| Formula | Symmetry | Functional | Result |
|---|---|---|---|
| LiBaSbS3 | Pbam, orthorhombic | r2SCAN+rVV10 | S 3p-band center vs. VBM (occupied states) -1.74 eV |
| K3Ca2PaTe6 | C2/m, monoclinic | r2SCAN+rVV10 | Te 5s-band center vs. VBM (occupied states) -9.53 eV; electron occupation of the 5p subshell per tellurium atom 4.9; Te 5p-band center vs. VBM (occupied states) -1.09 eV |
| CsAlPH | P63mc, hexagonal | r²SCAN | H 1s-band center vs. VBM (occupied states) -3.34 eV |
| Ag3Sc3HfTe8 | R-3m, rhombohedral | r2SCAN+rVV10 | Te 5s-band center vs. VBM (occupied states) -11.30 eV; electron occupation of the 5p subshell per tellurium atom 4.7; Te 5p-band center vs. VBM (occupied states) -2.87 eV |